DFT results

Compound	Symmetry	System	Method	Remark	Result
gaseous Mo(CH2SiH2CH2SiH2F)F5	-	-	ωB97X-D3(BJ)	-	dipole moment 3.07 D
3C-SiC	F-43m	substitutional gadolinium on the carbon site (GdC), q = +3, Gd displaced from the lattice site after relaxation	HSE06 hybrid DFT	from a small supercell, whose images affect the defect strongly	distance from Gd to Si (the 2 nearest Si among the neighbors of Gd and of its starting site) 2.41 Å; stretching force constant between Gd and Si (the 2 nearest Si among the neighbors of Gd and of its starting site) 15.8 eV/Å²; distance from Gd to C (the 4 nearest C among the neighbors of Gd and of its starting site) 2.52 Å; stretching force constant between Gd and C (the 4 nearest C among the neighbors of Gd and of its starting site) 3.4 eV/Å²; distance from Gd to Si (the 3rd to 4th nearest Si among the neighbors of Gd and of its starting site) 2.78 Å; stretching force constant between Gd and Si (the 3rd to 4th nearest Si among the neighbors of Gd and of its starting site) 7.0 eV/Å²
exchange reaction In(CH₃)₃(g) + SiH(CH₃)₃(g) → InH(CH₃)₂(g) + Si(CH₃)₄(g)	-	-	r2SCAN-D4//ωB97X-D3(BJ)	not checked against measurements	reaction enthalpy at 298 K -28.3 kJ/mol
CH₃CH₂CH₂CH₂ on the Si-terminated (10-12) surface of NbSi₂	-	-	rev-vdW-DF2	this method missed its lab check	formation energy (against CH4(g) and H2(g)) 1.66 eV
layer of atomic H on the Ir(111) surface	-	H coverage of 10.3 atoms/nm²	BEEF-vdW on rescaled rev-vdW-DF2 geometries	the same calculation in rev-vdW-DF2 missed its lab check on pure metals	mean adsorption energy per H atom (H taken from gaseous ½ H2, negative if exothermic) -0.22 eV
monolayer SnTe (SnS type)	-	biaxial strain of +2%, optimized from a polar starting geometry	HSE06 on r2SCAN+rVV10 geometries	not checked against measurements	valence band maximum relative to the vacuum above (at 0.80 of the way from Γ to X) -4.605 eV; conduction band minimum relative to the vacuum above (at 0.80 of the way from Γ to X) -3.329 eV
gaseous NBr3⁺	-	doublet, cation of: nitrogen tribromide	ωB97X-D3(BJ)	-	Hirshfeld charge on the N atom -0.03 e; Hirshfeld charge on each Br atom 0.34 e; Hirshfeld spin population on the N atom 0.51; Hirshfeld spin population on each Br atom 0.16
InGaZnO₄ (amorphous, low density, 5.24 g/cm³)	-	Zn atom (bonded to 5 O; 2.50 Å from the defect) at interstitial H (charge -1; as a hydroxyl; nearest metals Zn at 2.5 Å, In at 2.7 Å, In at 2.9 Å, Zn at 3.0 Å and In at 3.4 Å)	r2SCAN meta-GGA	such values missed their lab check; a learned potential made the glass; the structure isn't a minimum in HSE06; it may ionize in a larger cell; metals trap two of the electrons, and in HSE06 such forms are almost never as stable as charge +1	quadrupole coupling C_Q of ⁶⁷Zn -18.4 MHz; field-gradient asymmetry η 0.86
β-Si₃N₄	-	substitutional antimony on the nitrogen site (SbN), charge -3, spin 1/2, on the N site with 3 Si at a mean 1.74 Å, about C1 symmetry, nucleus: Si with 3 N at 1.82 to 1.84 Å and 1 Si at 2.40 Å, 3.04 Å from the atom with the most spin	HSE06 hybrid DFT	this charge is never the stable one	net spin on the atom (in its Voronoi cell) 0.101 electrons; net s spin on the atom (in its PAW sphere) 0.004 electrons; net p spin on the atom (in its PAW sphere) 0.019 electrons; net d spin on the atom (in its PAW sphere) 0.014 electrons
amorphous In-Zn-O with In:Zn = 1:3	-	O atom (bonded to 1 In and 3 Zn; 3.61 Å from the defect) (the higher in coupling of 2 such) at an O vacancy holding two H (charge +2; as one H on metal and a hydroxyl; the missing O was bonded to 1 In and 3 Zn; nearest metals Zn at 2.0 Å, Zn at 2.3 Å, Zn at 2.4 Å, In at 2.4 Å and Zn at 3.2 Å)	r2SCAN meta-GGA	such values missed their lab check; a learned potential made the glass; the sign means little, as η is near 1	quadrupole coupling C_Q of ¹⁷O 1.14 MHz; field-gradient asymmetry η 0.98
pristine Ru(0001)	-	reaction Mo(NtBu)2(NMe2)2 → Mo(NtBu)(NMe2)2* + NtBu* (Mo(NtBu)2(NMe2)2 = bis(tert-butylimido)bis(dimethylamido)molybdenum), supercell area of 1.57 nm²	RPBE//r2SCAN+rVV10	r2SCAN+rVV10 missed its lab check on barriers; other bonds change too	activation barrier (from the adsorbed state) 0.63 eV; transition-state energy (relative to the separated reactants) 1.19 eV; largest barrier from a minimum on the path itself 0.28 eV
amorphous MoO₃ with 4.1 OH/nm² (model of the native oxide on Mo)	-	reaction O-H* + butanal → O-(butanal·H)*, lateral cell area 1.46 nm², under 10 Pa of gas	transition-state theory on r2SCAN+rVV10	this method missed its lab check on sticking probabilities; an upper limit; from a constrained structure, not a true saddle; one patch of a glass that a learned potential made; with estimated vibrations	Arrhenius activation energy of the reaction from the adsorbed state (250 °C) 0.54 eV; log10 of the prefactor of the reaction from the adsorbed state in s⁻¹ (250 °C) 11.8; log10 of the rate constant of the reaction from the adsorbed state in s⁻¹ (250 °C) 6.6; log10 of the reverse rate constant in s⁻¹ (250 °C) 6.9; log10 of the forward rate per site in s⁻¹, ignoring the reverse reaction (250 °C) 2.5